A surface Ga atom (bonded to 3 N, and to N of the adsorbate; level with the adsorbate-free surface's top heavy atom) beside intact adsorbed NH3 on bare GaN(10-10) (coverage 1.01 per nm²) was studied in r²SCAN ΔSCF on r²SCAN+rVV10 geometries (remark: its lab check passed, but had no case like this; its calibration, in a metal, may not carry over), where its E_B(Ga 2p3/2) (adsorbate-free surface E_vac = 0, calibrated to one experimental line) equals 1121.92 eV.